1. Sn at the (10-12)[1-210] symmetric tilt grain boundary in hcp Ru, substituting for Ru 3.4 Å from the boundary plane, one solute atom per 0.69 nm²: r²SCAN (remark: this method missed its lab check) segregation energy from a substitutional site in bulk Ru (negative if bound) -0.18 eV